Simulation summary

compound; system; functional; remark; shortest oxygen–silicon distance, from the molecule to the surface [angstrom]; shortest carbon–nickel distance, from the molecule to the surface [angstrom]; shortest carbon–silicon distance, from the molecule to the surface [angstrom]; maximum relative elongation of the molecule's Ru–C bonds on adsorption [%]; Bader charge of the adsorbate [e]
bare NiSi(010) slab cut from the Pnma cell with b as its shortest edge; tricarbonyl(trimethylenemethane)ruthenium adsorbed, supercell area of 1.13 nm²; r²SCAN+rVV10; "a lower, reacted state exists; the adsorbed molecule has a nearly broken bond; the slab has a lower form"; 1.73; 1.90; 1.99; 24; -1.85